Computed values

formula	system	method	breaking Sc–O bond length [Å]	Sc-O Mayer bond order (breaking bond)	breaking H–Cl bond length [Å]	H-Cl Mayer bond order (breaking bond)	d(Sc–Cl) of the forming bond [Å]	MBO of the forming Sc–Cl bond
the transition state of the gas-phase protolysis Sc(acac)3 + HCl → Sc(acac)2Cl + Hacac	singlet path; Hacac: acetylacetone (enol), acac: acetylacetonate	ωB97X-D3(BJ)	2.17	0.73	1.58	0.50	3.08	0.30